Calculated properties

| Crystal | Symmetry | Case | Theory | Remark | Isotropic ¹⁷O HFCC [MHz] | ¹⁷O anisotropic HFCC A_aniso (A∥ = A_iso + 2A_aniso) [MHz] | ¹⁷O quadrupole coupling constant [MHz] | Spin-up minus spin-down electron count in the atom's Voronoi cell [electrons] |
|---|---|---|---|---|---|---|---|---|
| alpha-Al2O3 | R-3c | F on O's site next to Ge on Al's site, charge -1, spin 1/2, about C1 symmetry, nucleus: O with 4 Al at 1.87 to 1.98 Å, 2.89 Å from the atom with the most spin | DD-PBE0 on HSE06 geometries | this charge is never the stable one | -64.6 | -5.72 | 2.57 | 0.057 |